Relaxed structures from a DFT study of interstitial C near the interface of nitrided SiO2 on the polar faces of 4H-SiC

They can include metastable forms and reference structures, such as a clean host or a free molecule. Learned potentials proposed many of the starting structures, and made any amorphous part.

A periodic cell (C84H3N13O62Si122), relaxed in r2SCAN:
284
Lattice="11.0972 0 0 -0.4268 11.089 0 -0.4669 -0.38 26.8402" pbc="T T T"
C 7.985 0.676 0.551
C 2.029 2.056 0.709
C 3.297 7.271 0.696
C 0.208 7.937 0.686
C 10.124 2.93 0.802
C 6.36 6.497 0.754
N 5.006 1.353 0.934
C 1.218 5.048 0.865
N 8.375 8.763 0.898
N 5.413 9.538 0.872
N 2.454 10.237 0.942
N 10.544 10.958 0.899
N 7.087 3.558 1.042
N 4.205 4.273 0.974
N 9.272 5.818 1.05
Si 9.727 1.122 1.31
Si 5.041 7.822 1.283
Si 1.998 8.537 1.328
Si 10.048 9.275 1.303
Si 7.107 9.988 1.264
Si 1.579 0.315 1.355
Si 6.68 1.866 1.378
Si 3.762 2.573 1.365
Si 0.761 3.324 1.426
Si 8.774 4.122 1.441
Si 2.947 5.5 1.428
Si 8.061 7.052 1.422
Si 4.142 10.736 1.368
Si 5.851 4.744 1.462
Si -0.146 6.241 1.481
C 1.581 0.367 3.247
C 9.684 1.12 3.216
C 4.994 7.759 3.202
C 1.995 8.483 3.228
C 10.127 9.227 3.215
C 7.131 10.012 3.193
C 6.709 1.829 3.265
C 3.716 2.578 3.261
C 0.747 3.322 3.294
C 8.834 4.074 3.31
C 5.857 4.816 3.317
C 2.885 5.55 3.296
C -0.11 6.277 3.33
C 7.982 7.044 3.291
C 4.144 10.715 3.255
Si 6.277 0.118 3.892
Si 3.289 0.855 3.892
Si 0.301 1.592 3.885
Si 8.408 2.337 3.897
Si 5.428 3.071 3.907
Si 2.455 3.815 3.915
Si 10.55 4.549 3.928
Si 7.561 5.314 3.933
Si 4.584 6.051 3.913
Si 1.596 6.774 3.914
Si 9.694 7.526 3.912
Si 6.7 8.283 3.868
Si 3.712 8.99 3.866
Si 0.725 9.726 3.873
Si 8.839 10.474 3.85
C 6.276 0.121 5.79
C 3.292 0.86 5.787
C 0.302 1.595 5.778
C 8.414 2.337 5.79
C 5.434 3.08 5.794
C 2.449 3.822 5.798
C 10.551 4.557 5.807
C 7.559 5.311 5.81
C 4.581 6.051 5.798
C 1.591 6.779 5.803
C 9.69 7.525 5.797
C 6.696 8.269 5.776
C 3.712 8.99 5.775
C 0.729 9.724 5.772
C 8.837 10.467 5.757
Si 1.583 0.358 6.398
Si 9.692 1.097 6.396
Si 6.708 1.845 6.419
Si 3.728 2.587 6.412
Si 0.738 3.322 6.409
Si 8.836 4.071 6.41
Si 5.853 4.811 6.425
Si 2.878 5.551 6.418
Si -0.125 6.292 6.413
Si 7.981 7.038 6.421
Si 4.995 7.772 6.42
Si 2.01 8.502 6.423
Si 10.12 9.247 6.412
Si 7.13 9.985 6.41
Si 4.141 10.715 6.415
C 1.585 0.355 8.279
C 9.691 1.094 8.275
C 6.707 1.852 8.309
C 3.733 2.593 8.291
C 0.737 3.326 8.29
C 8.829 4.079 8.283
C 5.849 4.811 8.312
C 2.879 5.552 8.296
C -0.132 6.299 8.289
C 7.982 7.035 8.314
C 4.993 7.768 8.312
C 2.007 8.502 8.321
C 10.121 9.251 8.306
C 7.129 9.984 8.304
C 4.14 10.716 8.312
Si -0.115 -0.115 8.935
Si 7.988 0.619 8.936
Si 4.998 1.356 8.94
Si 2.035 2.069 8.889
Si 10.095 2.828 8.869
Si 7.132 3.583 8.937
Si 4.145 4.317 8.949
Si 1.164 5.085 8.892
Si 9.269 5.795 8.934
Si 6.273 6.537 8.945
Si 8.414 8.763 8.942
Si 5.421 9.486 8.947
Si 3.289 7.27 8.957
Si 0.293 8.013 8.952
Si 2.43 10.226 8.955
C 10.087 2.828 10.719
C -0.109 -0.104 10.841
C 7.989 0.626 10.834
C 4.993 1.359 10.835
C 2.044 2.061 10.751
C 7.139 3.59 10.832
C 1.165 5.098 10.753
C 9.272 5.794 10.836
C 6.275 6.538 10.841
C 8.415 8.772 10.836
C 5.415 9.477 10.848
C 4.147 4.321 10.857
C 3.28 7.263 10.864
C 0.28 8.011 10.862
C 2.424 10.222 10.866
Si 0.732 3.327 11.157
Si 9.71 1.137 11.441
Si 6.7 1.866 11.443
Si 8.866 4.057 11.441
Si 7.99 7.041 11.44
Si 1.59 0.388 11.504
Si 3.704 2.593 11.464
Si 5.865 4.815 11.48
Si 2.845 5.533 11.491
Si -0.121 6.269 11.491
Si 4.986 7.745 11.495
Si 1.985 8.489 11.489
Si 10.118 9.274 11.479
Si 7.121 9.992 11.459
Si 4.141 10.719 11.464
C 0.734 3.323 12.882
C 9.726 1.166 13.34
C 6.684 1.879 13.312
C 7.997 7.052 13.305
C 7.111 10.003 13.347
C 3.688 2.606 13.373
C 8.901 4.046 13.361
C 5.903 4.827 13.394
C 2.824 5.498 13.428
C -0.128 6.248 13.446
C 4.968 7.718 13.417
C 1.968 8.482 13.374
C 10.111 9.309 13.39
C 4.137 10.707 13.354
C 1.591 0.412 13.495
Si 6.255 0.155 13.949
Si 0.358 1.834 13.906
Si 8.406 2.355 13.928
Si 2.213 3.731 13.895
Si -0.374 4.378 13.907
Si 7.661 5.326 13.928
Si 3.684 8.979 13.932
Si 3.333 0.882 14.007
Si 5.423 3.123 13.991
Si 9.676 7.578 13.958
Si 6.698 8.258 13.977
Si 8.803 10.55 13.954
Si 4.55 5.959 14.054
Si 1.568 6.73 14.082
Si 0.717 9.74 14.073
C 0.736 3.296 15.203
O 7.946 5.449 15.544
H 6.709 8.25 15.458
O 3.635 0.964 15.632
O 8.387 2.195 15.568
O 3.488 8.942 15.556
O 8.55 10.742 15.591
N 6.3 0.406 15.693
O 4.544 5.679 15.694
N 9.502 7.775 15.669
N 5.375 3.102 15.753
N 0.735 9.43 15.822
N 1.633 6.797 15.861
Si 7.919 0.761 16.2
Si 5.054 1.461 16.291
H 0.721 3.271 16.293
Si 2.134 8.439 16.296
Si 8.979 6.323 16.434
Si 5.005 4.496 16.729
O 10.351 5.447 16.703
Si -0.625 8.776 16.697
Si 0.61 6.257 17.17
O 6.107 5.186 17.711
O 8.208 6.785 17.748
O 0.032 7.686 17.721
O 7.901 0.9 17.778
O 3.907 3.929 17.823
O 2.595 8.428 17.823
O 9.745 9.684 17.821
O 4.894 1.508 17.905
Si 6.852 6.373 18.512
O 1.168 5.66 18.594
Si 3.982 2.583 18.736
O 5.936 7.703 18.672
O 0.264 0.653 18.801
O 2.494 1.997 18.945
Si 9.992 10.476 19.203
Si 7.604 0.409 19.281
O 6.004 10.37 19.314
Si 2.459 8.865 19.358
O 2.06 10.431 19.366
Si 1.701 0.749 19.55
Si 5.522 8.862 19.729
O 8.986 -0.236 19.773
O 7.402 5.844 19.929
O 10.117 6.225 20.038
Si 0.659 6.391 19.994
O 3.935 8.792 20.002
O 1.418 7.845 20.084
O 7.4 1.751 20.154
O 4.626 2.782 20.193
O -0.397 9.818 20.544
Si 8.789 5.554 20.712
O 8.88 3.929 20.859
O 1.386 0.884 21.148
O 6.237 8.483 21.123
Si 7.884 2.743 21.354
O 1.124 5.664 21.368
Si 5.089 2.588 21.724
Si 0.177 10.695 21.808
O 6.493 3.383 21.92
O 7.527 10.548 22.104
O 5.406 1.056 22.163
O 8.618 6.212 22.167
O 8.645 1.905 22.519
Si 6.616 9.274 22.464
O 10.487 0.069 22.743
O 3.88 3.051 22.675
O 1.229 9.931 22.777
Si 8.939 0.38 22.986
Si 1.209 5.764 22.973
O 5.311 9.804 23.247
O 6.327 5.928 23.434
Si 7.745 6.716 23.404
O 2.26 6.895 23.445
O 7.463 8.294 23.386
Si 5.262 0.223 23.545
O 1.725 4.329 23.478
O -0.169 6.112 23.724
O 3.706 0.183 23.901
Si 3.106 3.658 23.942
Si 1.98 10.364 24.153
O 8.594 0.002 24.541
O 4.127 4.765 24.532
Si 5.205 5.963 24.59
O 4.504 7.424 24.581
O 6.119 0.854 24.789
O 8.589 6.576 24.762
Si 2.903 7.532 24.774
O 2.417 9.041 24.948
O 1.464 0.17 25.1
O 2.635 2.574 25.053
Si 10.064 6.057 25.09
O -0.062 2.206 25.21
O 8.262 2.334 25.359
Si 7.587 0.843 25.514
O 9.92 4.484 25.477
Si 1.412 1.686 25.671
Si 9.706 2.92 25.826
O 6.99 4.829 25.931
O 2.557 6.672 26.116
O -0.319 7.135 26.114
C 6.124 5.667 26.167
H 0.782 4.684 26.614

A periodic cell (C84H3N13O62Si122, charge +1, net moment 1 μB), relaxed in r2SCAN:
284
Lattice="11.0972 0 0 -0.4268 11.089 0 -0.4669 -0.38 26.8402" pbc="T T T"
C 6.264 5.854 0.148
C 8 0.694 0.552
C 2.017 2.049 0.705
C 6.437 7.098 0.651
C 3.325 7.289 0.725
C 0.208 7.955 0.684
C 10.137 2.947 0.801
N 4.997 1.384 0.94
C 1.218 5.069 0.863
N 8.444 8.878 0.902
N 5.397 9.662 0.901
N 10.566 11 0.907
N 7.129 3.501 1.001
N 4.136 4.225 0.967
N 9.228 5.847 0.997
N 2.452 10.257 0.953
Si 9.739 1.147 1.322
Si 1.999 8.558 1.34
Si 10.099 9.339 1.317
Si 7.124 10.054 1.277
Si 1.582 0.335 1.379
Si 6.695 1.835 1.379
Si 3.717 2.55 1.377
Si 0.769 3.337 1.426
Si 8.79 4.124 1.447
Si 5.793 4.541 1.421
Si 2.939 5.515 1.448
Si 8.158 7.207 1.415
Si 4.985 8.016 1.367
Si 4.12 10.8 1.395
Si -0.152 6.258 1.466
C 9.687 1.144 3.22
C 5.859 4.849 3.245
C 4.987 7.812 3.235
C 1.993 8.505 3.235
C 10.141 9.257 3.223
C 7.135 10.043 3.197
C 1.583 0.389 3.263
C 6.709 1.847 3.261
C 3.706 2.592 3.268
C 0.749 3.342 3.292
C 8.835 4.096 3.299
C 2.884 5.568 3.3
C -0.118 6.295 3.313
C 7.984 7.083 3.265
C 4.133 10.749 3.276
Si 6.272 0.142 3.908
Si 3.283 0.879 3.921
Si 0.304 1.615 3.897
Si 8.409 2.357 3.901
Si 5.423 3.086 3.903
Si 2.452 3.834 3.926
Si 10.553 4.569 3.929
Si 7.565 5.343 3.901
Si 4.581 6.08 3.897
Si 1.592 6.796 3.917
Si 9.706 7.555 3.916
Si 6.705 8.322 3.881
Si 3.696 9.03 3.9
Si 0.73 9.752 3.894
Si 8.845 10.5 3.863
C 6.277 0.143 5.797
C 3.292 0.884 5.803
C 0.303 1.617 5.783
C 8.415 2.36 5.786
C 5.435 3.108 5.783
C 2.449 3.843 5.801
C 10.552 4.578 5.801
C 7.557 5.337 5.782
C 4.587 6.071 5.781
C 1.59 6.799 5.8
C 9.692 7.546 5.793
C 6.701 8.294 5.776
C 3.709 9.015 5.792
C 0.732 9.746 5.783
C 8.84 10.49 5.761
Si 1.583 0.38 6.413
Si 9.694 1.12 6.404
Si 6.71 1.869 6.423
Si 3.729 2.612 6.421
Si 0.738 3.344 6.417
Si 8.835 4.095 6.407
Si 5.857 4.836 6.421
Si 2.88 5.572 6.418
Si -0.124 6.311 6.418
Si 7.982 7.058 6.422
Si 4.998 7.792 6.424
Si 2.007 8.521 6.438
Si 10.121 9.268 6.421
Si 7.134 10.008 6.421
Si 4.142 10.739 6.433
C 1.586 0.374 8.286
C 9.693 1.114 8.277
C 6.709 1.872 8.307
C 3.738 2.614 8.292
C 0.739 3.346 8.291
C 8.83 4.099 8.276
C 5.853 4.831 8.305
C 2.883 5.572 8.293
C -0.129 6.317 8.289
C 7.985 7.052 8.309
C 4.997 7.785 8.309
C 2.008 8.519 8.327
C 10.123 9.268 8.309
C 7.131 10.002 8.306
C 4.142 10.736 8.319
Si -0.114 -0.097 8.943
Si 7.99 0.638 8.941
Si 5.001 1.376 8.947
Si 2.038 2.089 8.895
Si 10.096 2.848 8.872
Si 7.135 3.602 8.94
Si 1.168 5.104 8.895
Si 9.272 5.813 8.938
Si 6.277 6.555 8.948
Si 8.416 8.779 8.947
Si 4.15 4.337 8.951
Si 3.292 7.287 8.963
Si 0.295 8.03 8.96
Si 5.424 9.502 8.953
Si 2.432 10.244 8.964
C 10.089 2.844 10.72
C -0.107 -0.089 10.844
C 7.992 0.641 10.834
C 4.997 1.375 10.836
C 2.048 2.077 10.752
C 7.143 3.605 10.831
C 1.17 5.114 10.754
C 9.276 5.808 10.837
C 6.28 6.552 10.841
C 8.419 8.785 10.836
C 5.419 9.49 10.849
C 4.152 4.337 10.855
C 3.285 7.278 10.865
C 0.283 8.025 10.864
C 2.427 10.238 10.868
Si 0.736 3.343 11.16
Si 9.713 1.152 11.446
Si 6.705 1.881 11.447
Si 8.87 4.072 11.447
Si 7.995 7.054 11.445
Si 1.592 0.403 11.508
Si 3.709 2.609 11.466
Si 5.87 4.829 11.484
Si 2.85 5.548 11.494
Si -0.117 6.284 11.496
Si 4.991 7.758 11.5
Si 1.989 8.504 11.493
Si 10.122 9.288 11.486
Si 7.125 10.005 11.461
Si 4.145 10.733 11.466
C 0.737 3.336 12.883
C 9.73 1.177 13.344
C 6.69 1.889 13.313
C 8.003 7.064 13.309
C 7.118 10.013 13.346
C 3.693 2.618 13.371
C 8.905 4.056 13.367
C 5.908 4.837 13.396
C 2.83 5.509 13.428
C -0.123 6.26 13.448
C 4.974 7.728 13.419
C 1.974 8.494 13.374
C 10.117 9.318 13.394
C 4.143 10.718 13.351
C 1.595 0.423 13.493
Si 6.263 0.163 13.947
Si 0.363 1.846 13.908
Si 8.41 2.364 13.939
Si 2.218 3.743 13.896
Si -0.369 4.39 13.912
Si 7.665 5.337 13.934
Si 3.691 8.991 13.932
Si 3.337 0.892 14
Si 5.428 3.131 13.992
Si 9.681 7.59 13.967
Si 6.704 8.269 13.98
Si 8.81 10.559 13.957
Si 4.555 5.968 14.06
Si 1.574 6.741 14.081
Si 0.724 9.751 14.078
C 0.743 3.307 15.205
O 7.949 5.461 15.549
H 6.714 8.264 15.461
O 3.636 0.966 15.622
O 8.39 2.194 15.579
O 3.498 8.954 15.555
O 8.561 10.742 15.594
N 6.308 0.404 15.689
O 4.55 5.676 15.699
N 9.508 7.785 15.68
N 5.381 3.099 15.752
N 0.746 9.436 15.827
N 1.645 6.805 15.855
Si 7.925 0.755 16.206
Si 5.058 1.454 16.279
H 0.729 3.281 16.294
Si 2.147 8.446 16.296
Si 8.987 6.328 16.441
Si 5.009 4.489 16.732
O 10.362 5.452 16.698
Si -0.611 8.781 16.707
Si 0.625 6.257 17.16
O 6.111 5.173 17.721
O 0.046 7.683 17.724
O 7.909 0.865 17.789
O 3.91 3.91 17.822
O 8.217 6.774 17.763
O 2.618 8.422 17.821
O 9.775 9.69 17.843
O 4.885 1.476 17.889
Si 6.863 6.351 18.525
O 1.197 5.655 18.578
Si 3.988 2.557 18.722
O 5.948 7.676 18.71
O 0.263 0.658 18.874
O 2.502 1.988 18.989
Si 10.005 10.461 19.24
Si 7.617 0.375 19.291
O 6.015 10.34 19.346
Si 2.472 8.855 19.354
O 2.067 10.419 19.364
Si 1.717 0.733 19.59
O 8.989 -0.273 19.805
Si 5.528 8.836 19.761
O 7.421 5.811 19.941
O 10.143 6.163 20.01
Si 0.68 6.38 19.974
O 3.939 8.774 20.023
O 1.423 7.839 20.074
O 7.413 1.717 20.169
O 4.69 2.733 20.155
O -0.386 9.789 20.58
Si 8.817 5.519 20.703
O 8.864 3.899 20.913
O 1.438 0.828 21.202
O 6.226 8.448 21.168
Si 7.88 2.693 21.382
O 1.149 5.683 21.366
Si 5.086 2.471 21.686
Si 0.213 10.643 21.846
O 6.469 3.283 21.971
O 5.431 0.943 22.131
O 8.702 6.227 22.149
O 7.58 10.453 22.177
O 8.657 1.846 22.533
Si 6.631 9.205 22.517
O 3.791 2.855 22.571
O 10.531 0.03 22.792
O 1.254 9.853 22.819
Si 8.98 0.333 23.016
Si 1.24 5.733 22.966
O 6.419 5.745 23.343
O 5.343 9.74 23.332
O 1.66 4.239 23.406
Si 7.791 6.629 23.387
O 7.429 8.184 23.448
Si 5.286 0.172 23.549
O 2.375 6.774 23.479
O -0.111 6.139 23.748
Si 3.025 3.507 23.814
O 3.729 0.157 23.905
Si 2.048 10.283 24.171
O 4.087 4.621 24.319
Si 5.257 5.684 24.422
O 8.632 0.012 24.588
O 4.655 7.158 24.687
O 6.137 0.857 24.774
O 8.566 6.399 24.777
Si 3.041 7.426 24.787
O 2.624 8.964 24.904
O 2.587 2.49 24.995
Si 10.097 6.023 25.092
O 1.521 0.053 25.156
O -0.085 2.082 25.211
O 8.253 2.371 25.365
Si 7.596 0.861 25.511
O 10.017 4.44 25.471
Si 1.404 1.591 25.664
Si 9.733 2.885 25.818
O 6.013 5.062 25.795
O -0.343 7.147 26.113
O 2.61 6.652 26.155
H 0.803 4.692 26.614

A periodic cell (C84H3N13O62Si122, charge +1, net moment 1 μB), relaxed in r2SCAN:
284
Lattice="11.0972 0 0 -0.4268 11.089 0 -0.4669 -0.38 26.8402" pbc="T T T"
C 7.964 0.69 0.537
C 2.022 2.047 0.699
N 6.503 3.379 0.748
C 7.568 4.017 0.673
C 6.325 6.504 0.736
C 3.273 7.297 0.701
C 0.243 8.008 0.681
C 10.247 2.93 0.783
N 4.888 1.268 0.92
C 1.189 5.092 0.881
N 8.37 8.78 0.881
N 5.389 9.552 0.87
N 2.414 10.237 0.944
N 10.521 10.982 0.892
N 4.033 4.302 0.978
N 9.392 5.958 1.018
Si 9.726 1.149 1.317
Si 6.528 1.667 1.347
Si 5.012 7.853 1.283
Si 1.986 8.562 1.338
Si 10.043 9.301 1.296
Si 7.095 9.979 1.256
Si 1.554 0.323 1.358
Si 3.698 2.56 1.367
Si 0.827 3.335 1.429
Si 9.16 4.283 1.444
Si 5.61 4.846 1.44
Si 8.063 7.079 1.405
Si 4.074 10.693 1.377
Si 2.87 5.554 1.457
Si -0.075 6.353 1.499
C 1.568 0.378 3.245
C 9.681 1.137 3.205
C 6.693 1.853 3.202
C 4.992 7.763 3.198
C 1.989 8.498 3.237
C 10.12 9.243 3.207
C 7.123 10.023 3.18
C 3.702 2.581 3.253
C 0.757 3.338 3.293
C 8.849 4.101 3.262
C 5.843 4.808 3.268
C 2.87 5.574 3.317
C -0.098 6.31 3.343
C 7.979 7.056 3.269
C 4.129 10.712 3.258
Si 8.833 10.487 3.847
Si 6.265 0.121 3.882
Si 3.276 0.857 3.899
Si 0.3 1.608 3.889
Si 8.406 2.352 3.853
Si 5.407 3.076 3.891
Si 2.455 3.832 3.929
Si 10.579 4.578 3.938
Si 7.553 5.333 3.89
Si 4.574 6.064 3.916
Si 1.598 6.802 3.949
Si 9.69 7.545 3.916
Si 6.695 8.291 3.864
Si 3.704 8.994 3.882
Si 0.717 9.739 3.881
C 8.833 10.481 5.747
C 6.273 0.138 5.773
C 3.286 0.87 5.786
C 0.297 1.609 5.774
C 8.405 2.356 5.75
C 5.428 3.089 5.773
C 2.448 3.833 5.802
C 10.548 4.571 5.802
C 7.553 5.319 5.773
C 4.583 6.058 5.792
C 1.59 6.794 5.822
C 9.685 7.539 5.794
C 6.693 8.281 5.765
C 3.709 8.998 5.78
C 0.724 9.736 5.774
Si 1.577 0.37 6.404
Si 9.684 1.113 6.387
Si 6.705 1.86 6.409
Si 3.726 2.596 6.416
Si 0.736 3.333 6.415
Si 8.827 4.083 6.398
Si 5.853 4.819 6.418
Si 2.877 5.562 6.429
Si -0.13 6.309 6.423
Si 7.975 7.046 6.415
Si 4.995 7.781 6.425
Si 2.006 8.517 6.439
Si 10.114 9.26 6.416
Si 7.128 9.997 6.406
Si 4.137 10.727 6.417
C 1.582 0.367 8.279
C 9.686 1.108 8.264
C 6.706 1.863 8.296
C 3.734 2.603 8.288
C 0.735 3.338 8.288
C 8.825 4.089 8.268
C 5.849 4.819 8.303
C 2.88 5.562 8.3
C -0.135 6.309 8.291
C 7.979 7.042 8.304
C 4.992 7.776 8.31
C 2.005 8.514 8.328
C 10.117 9.262 8.304
C 7.125 9.994 8.296
C 4.139 10.727 8.308
Si -0.119 -0.103 8.937
Si 7.985 0.629 8.934
Si 4.998 1.366 8.941
Si 2.034 2.08 8.893
Si 10.092 2.839 8.867
Si 7.131 3.592 8.936
Si 1.163 5.096 8.898
Si 9.265 5.804 8.935
Si 6.272 6.545 8.947
Si 8.41 8.771 8.941
Si 5.42 9.495 8.95
Si 4.146 4.326 8.953
Si 3.288 7.28 8.965
Si 0.29 8.024 8.96
Si 2.429 10.238 8.962
C 10.086 2.838 10.715
C -0.11 -0.095 10.839
C 7.988 0.634 10.829
C 4.994 1.367 10.833
C 2.045 2.071 10.751
C 7.139 3.598 10.828
C 1.165 5.108 10.755
C 9.271 5.801 10.834
C 6.275 6.545 10.839
C 8.414 8.779 10.832
C 5.414 9.485 10.847
C 4.148 4.329 10.858
C 3.28 7.272 10.867
C 0.279 8.02 10.864
C 2.424 10.232 10.869
Si 0.732 3.336 11.16
Si 9.709 1.146 11.442
Si 6.701 1.874 11.447
Si 8.866 4.065 11.444
Si 7.99 7.048 11.444
Si 1.589 0.397 11.51
Si 3.705 2.601 11.469
Si 5.867 4.822 11.485
Si 2.846 5.541 11.499
Si -0.121 6.277 11.497
Si 4.987 7.753 11.5
Si 1.985 8.498 11.496
Si 10.117 9.283 11.483
Si 7.12 10.001 11.461
Si 4.141 10.728 11.47
C 0.735 3.33 12.883
C 9.726 1.173 13.339
C 6.685 1.886 13.315
C 8 7.06 13.307
C 7.112 10.011 13.347
C 3.69 2.612 13.377
C 8.902 4.052 13.362
C 5.906 4.833 13.397
C 2.827 5.505 13.435
C -0.127 6.255 13.45
C 4.97 7.725 13.42
C 1.969 8.488 13.379
C 10.113 9.315 13.392
C 4.139 10.715 13.358
C 1.593 0.418 13.499
Si 0.359 1.84 13.909
Si 8.407 2.361 13.934
Si 2.214 3.737 13.9
Si -0.373 4.385 13.911
Si 7.664 5.333 13.934
Si 3.686 8.986 13.938
Si 6.258 0.162 13.956
Si 3.336 0.89 14.016
Si 5.424 3.13 13.998
Si 9.678 7.586 13.967
Si 6.7 8.265 13.98
Si 8.806 10.556 13.954
Si 4.554 5.966 14.063
Si 1.569 6.735 14.093
Si 0.719 9.746 14.081
C 0.736 3.301 15.205
O 7.955 5.456 15.548
H 6.712 8.258 15.461
O 3.642 0.972 15.641
O 8.392 2.194 15.574
O 3.491 8.948 15.561
O 8.558 10.741 15.589
N 6.305 0.412 15.7
O 4.559 5.686 15.704
N 9.507 7.78 15.679
N 5.38 3.108 15.759
N 0.739 9.433 15.829
N 1.638 6.801 15.871
Si 7.928 0.757 16.205
Si 5.062 1.468 16.303
H 0.721 3.275 16.294
Si 2.139 8.443 16.305
Si 8.993 6.321 16.442
Si 5.019 4.501 16.741
O 10.366 5.447 16.706
Si -0.619 8.78 16.71
Si 0.618 6.26 17.187
O 6.13 5.174 17.725
O 0.036 7.689 17.735
O 7.924 0.872 17.785
O 3.919 3.937 17.837
O 8.237 6.767 17.77
O 2.601 8.426 17.832
O 9.758 9.693 17.838
O 4.913 1.521 17.92
Si 6.884 6.349 18.535
O 1.168 5.659 18.614
O 5.971 7.68 18.699
O 0.293 0.649 18.836
Si 4.003 2.597 18.758
O 2.524 1.996 18.984
Si 10.017 10.472 19.225
Si 7.632 0.389 19.289
O 6.039 10.345 19.344
Si 2.481 8.855 19.369
O 2.088 10.423 19.388
Si 1.734 0.741 19.578
Si 5.547 8.839 19.75
O 9.015 -0.234 19.809
O 7.44 5.815 19.952
Si 0.691 6.38 20.028
O 3.959 8.775 20.009
O 10.149 6.224 20.122
O 1.445 7.836 20.106
O 7.422 1.737 20.157
O 4.642 2.82 20.22
O -0.371 9.801 20.563
Si 8.815 5.529 20.757
O 8.938 3.901 20.882
O 1.426 0.859 21.183
O 6.238 8.445 21.155
Si 7.931 2.716 21.352
O 1.191 5.651 21.398
Si 5.138 2.619 21.737
Si 0.218 10.663 21.826
O 6.557 3.382 21.926
O 5.437 1.071 22.15
O 8.594 6.149 22.229
O 7.593 10.437 22.174
O 8.665 1.848 22.52
Si 6.612 9.208 22.509
O 10.536 0.034 22.779
O 3.993 3.119 22.752
O 1.268 9.891 22.799
Si 8.985 0.333 22.996
Si 1.296 5.778 22.997
O 5.316 9.808 23.265
O 2.355 6.914 23.45
Si 5.278 0.237 23.524
Si 7.747 6.622 23.494
O 7.348 8.174 23.468
O 1.837 4.372 23.56
O 6.412 5.713 23.665
O -0.087 6.125 23.753
O 3.721 0.221 23.876
Si 3.193 3.659 24.032
Si 2.04 10.346 24.152
O 8.644 0.031 24.576
O 4.591 7.318 24.708
O 6.14 0.88 24.773
O 4.215 4.67 24.787
Si 5.299 5.864 24.809
O 8.64 6.54 24.826
Si 2.99 7.52 24.794
O 2.574 9.054 24.944
O 1.511 0.118 25.127
O 2.665 2.528 25.07
Si 10.133 6.063 25.108
O -0.039 2.154 25.161
O 8.265 2.374 25.416
Si 7.599 0.855 25.5
O 9.976 4.472 25.472
Si 1.434 1.644 25.655
Si 9.772 2.906 25.801
O 2.529 6.694 26.128
O -0.266 7.161 26.127
O 6.131 5.849 26.202
H 0.789 4.732 26.632
